First-principles data

Formula	Symmetry	Case	Method	Remark	Result
amorphous oxide with a metal composition of In:Ga:Zn = 1:1:4	-	O atom (bonded to 1 In, 1 Ga and 2 Zn; 3.44 Å from the defect) at an O vacancy (charge +2; the missing O was bonded to 2 Ga and 1 Zn; nearest metals Zn at 2.6 Å, Ga at 3.0 Å, Zn at 3.1 Å, Ga at 3.1 Å and In at 3.1 Å)	LAK on r²SCAN geometries	such values missed their lab check; a learned potential made the glass; includes a lasting rearrangement of the glass	quadrupole coupling C_Q of ¹⁷O 3.48 MHz
AlClI₂ adsorbed on the Al/Sc-terminated Al₃Sc(111) surface	-	-	optB88-vdW//rev-vdW-DF2	the same calculation in rev-vdW-DF2 missed its lab check	adsorption energy (negative if bound) -2.35 eV; formation energy (against Al(s), HCl(g), HI(g) and H2(g)) -5.40 eV
α-cristobalite SiO2(101) with 4.9 Si-CH3 per nm²	-	O atom (in CO2; bonded to C, and to Si of the surface) of reacted CO2 (turned into C2H3O2 (with CH3 from the slab, on Si)), coverage 0.61 per nm²	r²SCAN+rVV10	other products may be lower	bond length O-C 1.36 Å; bond length O-Si (to the surface) 1.67 Å; height above the adsorbate-free surface's top heavy atom -0.7 Å
indium gallium oxide (amorphous, 1 In per 5 Ga)	-	O atom (bonded to 1 In and 2 Ga; 3.28 Å from the defect) at an O vacancy (charge 0; the missing O was bonded to 3 Ga; nearest metals Ga at 1.4 Å, Ga at 1.5 Å, Ga at 2.3 Å, Ga at 2.7 Å and Ga at 3.4 Å)	LAK on r²SCAN geometries	such values missed their lab check; a learned potential made the glass; includes a lasting rearrangement of the glass	quadrupole coupling C_Q of ¹⁷O 4.79 MHz
gas-phase dissociative electron attachment e⁻ + SiMe2Br → SiMeBr + CH3⁻	-	-	CCSD(T)//ωB97X-D3(BJ)	not checked against measurements	thermochemical threshold energy at 0 K 2.30 eV
clean NiAl(110)	-	surface Ni atom (bonded to 6 Al and 4 Ni, and to C of the adsorbate; level with the adsorbate-free surface's top heavy atom) beside reacted Cr(CO)6 (split into C5CrO5 (on Al and Ni) and CO (on Ni)), coverage 1.08 per nm²	RPBE ΔSCF on r²SCAN+rVV10 geometries	its lab check passed, but had no case like this; other products may be lower	core-level Ni 2p3/2 binding energy (from the Fermi level, calibrated to one measured line) 853.77 eV; core-level Ni 2p3/2 binding-energy shift (relative to the substrate's own line) 0.89 eV
polar orthorhombic (Pca21) ZrO2 with Lu on 3.12% of the cation sites and Nb on 3.12% of the cation sites	-	stress-free, one quasi-random Zr30LuNbO64 cell	r²SCAN+rVV10	-	effective coordination number of Lu 6.8; mean bond length of Lu 2.231 Å; effective coordination number of Zr 6.7; mean bond length of Zr 2.146 Å; effective coordination number of Nb 6.4; mean bond length of Nb 2.043 Å
gas-phase protolysis Mo(CH2CHCH2)Cp(CO)2 + HCOOH → Mo(CH2CHCH2)(HCOO)(CO)2 + CpH	-	-	transition-state theory with Eckart tunneling on PBE0-D3(BJ)//ωB97X-D3(BJ)	the same calculation in ωB97M-V missed its lab check on rates; part of the path wasn't followed, so the barrier may be higher	log10 of the rate constant in cm³ molecule⁻¹ s⁻¹ (100 °C, high-pressure limit) -35.4; log10 of the rate constant in cm³ molecule⁻¹ s⁻¹ (200 °C, high-pressure limit) -31.1; log10 of the rate constant in cm³ molecule⁻¹ s⁻¹ (300 °C, high-pressure limit) -28.3; log10 of the rate constant in cm³ molecule⁻¹ s⁻¹ (400 °C, high-pressure limit) -26.3
wurtzite GaN	P63mc	Co on Ga's site, charge 0, spin 2, about Cs symmetry, nucleus: Ga with 4 N at 1.94 to 1.95 Å, 3.18 Å from the atom with the most spin, mean of 2 alike, the higher in isotropic coupling's size of 2 such	PBEsol on HSE06 geometries	not a gapped ground state in this method	quadrupole coupling eQVzz/h of ⁶⁹Ga -2.16 MHz; net spin on the atom (in its Voronoi cell) 0.012 electrons
gas-phase dissociative electron attachment e⁻ + Rh(acac)(C2H4)2 → Rh(C2H4)2 + acac⁻	-	acac: acetylacetonato	r²SCAN-D4//ωB97X-D3(BJ)	not checked against measurements	thermochemical threshold energy at 0 K 1.19 eV
β-Si3N4	P63/m	Cr on Si's site, charge 0, spin 1, about Cs symmetry, nucleus: Si with 4 N at 1.73 to 1.74 Å, 3.12 Å from the atom with the most spin, mean of 2 alike	DD-PBE0 on HSE06 geometries	-	net spin on the atom (in its Voronoi cell) 0.007 electrons
Hf₀.₅Zr₀.₅O₂:Mg (3.12 cat%) in the monoclinic P21/c phase with compensating V_O on 1.56% of sites	-	clamped to the polar phase's (001) plane at -1% biaxial strain, in its own lowest orientation, one quasi-random Zr16Hf15MgO63 cell	r²SCAN+rVV10	-	effective coordination number of O 3.4; mean bond length of O 2.121 Å